Computed values

Formula & Symmetry & Case & Method & Remark & Result \\
\hline
tetragonal CuAl2 (copper dialuminide) & I4/mcm, no. 140 & Co impurity, chemical potentials bounded by the elemental phases or spontaneous vacancy formation, competing compounds not considered & optB86b-vdW on r²SCAN geometries & the same calculation in r2SCAN missed its lab check; this route is in doubt & Cu-rich equilibrium activation enthalpy of diffusion via V_Al, with its most stable site as the zero of energy 3.07 eV; equilibrium Ea for Al-vacancy-assisted diffusion from the ground-state site, Al-rich 4.03 eV \\
tetragonal TiAl3 (titanium trialuminide) & I4/mmm, no. 139 & Zn impurity, chemical potentials bounded by the elemental phases or spontaneous vacancy formation, competing compounds not considered & optB86b-vdW on r²SCAN geometries & the same calculation in r2SCAN missed its lab check; this route is in doubt & Ti-rich equilibrium activation enthalpy of diffusion via V_Al, with its most stable site as the zero of energy 2.65 eV; equilibrium Ea for Al-vacancy-assisted diffusion from the ground-state site, Al-rich 3.18 eV \\
cubic RuAl (ruthenium aluminide) & Pm-3m, no. 221 & Ni impurity, chemical potentials bounded by the elemental phases or spontaneous vacancy formation, competing compounds not considered & PBEsol on r²SCAN geometries & the same calculation in r2SCAN missed its lab check; this route is in doubt & Ru-rich equilibrium activation enthalpy of diffusion via V_Al, with its most stable site as the zero of energy 6.63 eV; equilibrium Ea for Al-vacancy-assisted diffusion from the ground-state site, Al-rich 10.38 eV \\
Al3Sc & Pm-3m & dissolved Rh, rich limits set by the pure elements or spontaneous vacancies, ignoring other compounds & PBEsol on r²SCAN geometries & the same calculation in r2SCAN missed its lab check & equilibrium Ea for Al-vacancy-assisted diffusion from the ground-state site, Al-rich 3.35 eV; Sc-rich equilibrium activation enthalpy of diffusion via V_Al, with its most stable site as the zero of energy 2.72 eV \\
cubic NiAl (nickel monoaluminide) & Pm-3m, no. 221 & W impurity, chemical potentials bounded by the elemental phases or spontaneous vacancy formation, competing compounds not considered & r²SCAN & this method missed its lab check & Ni-rich equilibrium activation enthalpy of diffusion via V_Al, with its most stable site as the zero of energy 3.28 eV; equilibrium Ea for Al-vacancy-assisted diffusion from the ground-state site, Al-rich 4.90 eV \\